First-principles data

a mean-field microkinetic model on r²SCAN+rVV10//rev-vdW-DF2 (worse than guessing on published processes) run on Ru(cymene)(chd)/H₂O thermal ALD process for Ru on Ru(0001), doses: 10 Pa for 2 s then 100 Pa for 10 s, with 5 s purges, chd: 1,3-cyclohexadiene, cymene: p-cymene (remark: this model missed its lab check; the model has no sink for the precursor's carbon, so any that stays limits growth; self-limited growth) finished: net Ru growth per cycle (400 °C) = 1.7 atoms/nm²